crystal	system	theory	remark	activation energy for diffusion along [010] (including any defect formation energy) [eV]	activation energy for diffusion along [-100] (including any defect formation energy) [eV]	change in diffusion activation energy from bulk to boundary (direction of lowest activation energy) [eV]	minimum Qgb plus segregation energy, relative to lattice diffusion [eV]
N diffusion along the coincidence interface of Mo(001) with TiN(001)	matched at 8:9 surface cells, rotated by 45°, TiN strained by -0.7% and -0.7%	DFT-r2SCAN	this method missed its lab check; an idealized interface	1.38	1.38	0.59	-1.40